Compound  Symmetry  Functional  Tuned share of exact exchange at short range [%]  Spread of the Wannier function that it's tuned on [Å²]
Ga3SiCN3  Pm  an optimally tuned hybrid (PBE-based)  25.2  2.24
clinopyroxene magnesium metagermanate  C2/c  an optimally tuned hybrid (PBE-based)  32.2  0.86